Calculated properties

HSE06 hybrid DFT gives a neutral O interstitial in NaBaGaF6 (space group P312) (27-atom cell, from the pure elements) a defect formation enthalpy ΔH_f of 2.52 eV.
GGA-PBEsol gives a neutral Ge vacancy in Heusler LiNi2Ge (space group Fm-3m) (32-atom cell, from the pure elements) a defect formation enthalpy ΔH_f of 3.55 eV.
HSE06 hybrid DFT gives neutral interstitial Au in Sr₂AuAl₇ (space group P4mm, No. 99) (supercell size: 40 atoms, reference: pure elements) (remark: doubtful: it includes the strain energy of another functional's geometry) a defect formation enthalpy ΔH_f of 1.22 eV.
HSE06 hybrid DFT gives a neutral Ta vacancy in ScHfTaO6 (space group P42nm) (36-atom cell, from the pure elements) (remark: doubtful: it includes the strain energy of another functional's geometry) a defect formation enthalpy ΔH_f of 19.56 eV.
r2SCAN meta-GGA gives a neutral B vacancy in BaGa2B2O7 (space group Cmcm) (24-atom cell, from the pure elements) a defect formation enthalpy ΔH_f of 10.95 eV.
GGA-PBEsol gives a neutral Ni vacancy in Pd4NiAlP (space group P4/mmm) (28-atom cell, from the pure elements) a defect formation enthalpy ΔH_f of 0.98 eV.
WC gives a neutral vacancy on the O sublattice (site 3 of 3) in NaTaO₃ (space group Cmcm, No. 63) (supercell size: 40 atoms, reference: pure elements) (remark: doubtful: it includes the strain energy of another functional's geometry) a defect formation enthalpy ΔH_f of 6.44 eV.
r2SCAN meta-GGA gives a neutral vacancy on the Ti sublattice (site 3 of 3) in TaTi₅C₄Si₂ (space group P3̄m1, No. 164) (supercell size: 48 atoms, reference: pure elements) a defect formation enthalpy ΔH_f of 7.82 eV.
PET-MAD-S 1.6 (machine-learned potential) predicts that a neutral Sb-on-In antisite (site 1 of 4) in In4AsSb3 (space group Pm) (32-atom cell, from the pure elements) has a defect formation enthalpy ΔH_f of 1.33 eV.
MS0 gives a neutral Zn vacancy in Ti3Zn2N (space group P4132) (24-atom cell, from the pure elements) (remark: doubtful: it includes the strain energy of another functional's geometry) a defect formation enthalpy ΔH_f of 2.46 eV.
r2SCAN+rVV10 predicts that neutral interstitial La in Ba₃LaAg₄ (space group P4/mmm, No. 123) (supercell size: 32 atoms, reference: pure elements) has a defect formation enthalpy ΔH_f of 1.97 eV.
HSE06 hybrid DFT gives a neutral vacancy on the Mo sublattice in MoCo₂Al (space group P4/mmm, No. 123) (supercell size: 32 atoms, reference: pure elements) (remark: doubtful: it includes the strain energy of another functional's geometry) a defect formation enthalpy ΔH_f of 4.03 eV.
WC gives a neutral vacancy on the Ge sublattice (site 2 of 2) in SrGe₂ (space group R3̄m, No. 166) (24-atom supercell, Ge-rich conditions) (remark: doubtful: it includes the strain energy of another functional's geometry) a defect formation enthalpy ΔH_f of 1.31 eV.
r2SCAN meta-GGA gives a neutral Ir vacancy in Nb7Ir6 (space group R-3m) (52-atom cell, Ir-rich) a defect formation enthalpy ΔH_f of 2.84 eV.
MS-B86bl gives a neutral Pd-on-Mg antisite defect in Mg₂ScPd₃ (space group P4/mmm, No. 123) (supercell size: 24 atoms, reference: pure elements) (remark: doubtful: it includes the strain energy of another functional's geometry) a defect formation enthalpy ΔH_f of 0.69 eV.
GGA-PBEsol predicts that a neutral Pt-on-Zn antisite in Sr3Pt7Zn2 (space group C2/m) (48-atom cell, from the pure elements) has a defect formation enthalpy ΔH_f of 0.72 eV.
DFT-LDA predicts that neutral interstitial Ge in GeSi₇ (space group P2/c, No. 13) (32-atom supercell, Si-rich conditions) (remark: doubtful: it includes the strain energy of another functional's geometry) has a defect formation enthalpy ΔH_f of 3.17 eV.
SevenNet-0 (machine-learned potential) predicts that a neutral As-on-Al antisite defect in AlB₂As₃ (space group P3m1, No. 156) (supercell size: 54 atoms, reference: pure elements) has a defect formation enthalpy ΔH_f of 0.65 eV.
PET-OMat-S (machine-learned potential) predicts that a neutral Sc vacancy in Sc2IrCu (space group P4/mmm) (32-atom cell, from the pure elements) has a defect formation enthalpy ΔH_f of 2.82 eV.
AM05 gives a neutral vacancy on the O sublattice (next to 2 Si) in HfGeSi₂O₈ (space group Immm, No. 71) (supercell size: 36 atoms, reference: pure elements) (remark: doubtful: it includes the strain energy of another functional's geometry) a defect formation enthalpy ΔH_f of 6.21 eV.
HSE06 hybrid DFT predicts that neutral interstitial Pb in PbSn₃S₄ (space group Pm, No. 6) (supercell size: 32 atoms, reference: pure elements) (remark: doubtful: it includes the strain energy of another functional's geometry) has a defect formation enthalpy ΔH_f of 3.36 eV.
r2SCAN+SOC predicts that a neutral Cu-on-Al antisite in Y2Cu7Al (space group P-4m2) (40-atom cell, from the pure elements) (remark: doubtful: it includes the strain energy of another functional's geometry) has a defect formation enthalpy ΔH_f of 0.89 eV.
r2SCAN meta-GGA predicts that a neutral Ga vacancy (site 2 of 3) in Sr2Au3Ga4Bi (space group P-4m2) (30-atom cell, from the pure elements) has a defect formation enthalpy ΔH_f of 1.21 eV.
AM05 predicts that a neutral interstitial He atom in Sr₃CaO₄ (space group Pm3̄m, No. 221) (supercell size: 32 atoms, reference: pure elements) (remark: doubtful: it includes the strain energy of another functional's geometry) has a defect formation enthalpy ΔH_f of 1.23 eV.